First-principles data

* La2CuCdAs2O2 (space group P-4m2): r²SCAN electrons per atom (filled shells, La 5d) 1.4, band centre from the Fermi level (filled shells, La 5d) -3.69 eV, electrons per atom (filled shells, La 4f) 0.2, band centre from the Fermi level (filled shells, La 4f) -2.75 eV, electrons per atom (filled shells, Cu 3d) 9.8, band centre from the Fermi level (filled shells, Cu 3d) -2.43 eV
* ScHCl2 (space group P63/mmc, #194): r2SCAN+rVV10 electrons per atom (filled shells, Sc 3d) 1.7, electrons per atom (filled shells, H 1s) 1.2, band centre from the valence band top (filled shells, H 1s) -2.94 eV, electrons per atom (filled shells, Cl 3p) 5.4, band centre from the valence band top (filled shells, Cl 3p) -2.81 eV
* Pu4SrS8 (space group C2/m, #12): r2SCAN+rVV10 electrons per atom (filled shells, Pu 6d) 2.1, electrons per atom (filled shells, Pu 5f) 5.1, band centre from the Fermi level (filled shells, Pu 5f) -1.49 eV, electrons per atom (filled shells, S 3p) 4.5, band centre from the Fermi level (filled shells, S 3p) -2.78 eV
* GaCl2F (space group Pnna, #52): r2SCAN+rVV10 electrons per atom (filled shells, Ga 4s) 0.7, band centre from the valence band top (filled shells, Ga 4s) -7.14 eV, electrons per atom (filled shells, Ga 4p) 0.8, band centre from the valence band top (filled shells, Ga 4p) -2.90 eV, electrons per atom (filled shells, Cl 3p) 5.3, band centre from the valence band top (filled shells, Cl 3p) -1.15 eV
* IrFe4 (space group I4/m, #87): r²SCAN electrons per atom (filled shells, Fe 3d) 6.7, band centre from the Fermi level (filled shells, Fe 3d) -2.64 eV, electrons per atom (filled shells, Ir 5d) 8.1, band centre from the Fermi level (filled shells, Ir 5d) -3.31 eV
* Gd2Ge2O7 (space group P1, #1): r²SCAN electrons per atom (filled shells, Gd 5d) 1.1, band centre from the valence band top (filled shells, Gd 5d) -2.74 eV, electrons per atom (filled shells, Gd 4f) 7.1, band centre from the valence band top (filled shells, Gd 4f) -2.35 eV, electrons per atom (filled shells, Ge 4s) 0.5, band centre from the valence band top (filled shells, Ge 4s) -6.88 eV
* BiAu10Ba (space group Pmmm, #47): r²SCAN electrons per atom (filled shells, Bi 6p) 3.3, band centre from the Fermi level (filled shells, Bi 6p) -2.52 eV
* La3Ni2Si3 (space group Cmcm): r²SCAN electrons per atom (filled shells, Si 3p) 2.9, band centre from the Fermi level (filled shells, Si 3p) -2.49 eV
* hexagonal MnRb2F6: r2SCAN+U electrons per atom (filled shells, Rb 4p) 6.0, band centre from the valence band top (filled shells, Rb 4p) -6.54 eV, electrons per atom (filled shells, Mn 3d) 4.6, band centre from the valence band top (filled shells, Mn 3d) -3.01 eV, electrons per atom (filled shells, F 2p) 5.6, band centre from the valence band top (filled shells, F 2p) -1.51 eV
* Ga2CuPd4La (space group R-3m, #166): r²SCAN electrons per atom (filled shells, La 5d) 2.0, band centre from the Fermi level (filled shells, La 5d) -2.11 eV, electrons per atom (filled shells, La 4f) 0.2, band centre from the Fermi level (filled shells, La 4f) -1.91 eV, electrons per atom (filled shells, Pd 4d) 9.3, band centre from the Fermi level (filled shells, Pd 4d) -3.42 eV
* Co6Mo2P3 (space group Pmmn, #59): r²SCAN electrons per atom (filled shells, Mo 4d) 5.5, band centre from the Fermi level (filled shells, Mo 4d) -3.18 eV, electrons per atom (filled shells, Co 3d) 7.8, band centre from the Fermi level (filled shells, Co 3d) -2.47 eV, electrons per atom (filled shells, P 3p) 3.7, band centre from the Fermi level (filled shells, P 3p) -5.93 eV
* BiInMg6 (space group P4/mmm, #123): r²SCAN electrons per atom (filled shells, Bi 6p) 4.6, band centre from the Fermi level (filled shells, Bi 6p) -3.25 eV